Computed values

Task: estimate the PBE+D3(BJ) result for VSnSe4 (space group P-3m1) (+0.75% uniaxial strain along [11-20]).
Answer: computed bandgap 0.00 eV

Q: What does PBEsol give for Cd$_2$Zn$_2$S$_3$Se (space group P3m1)?
A: The computed bandgap is 0.77 eV.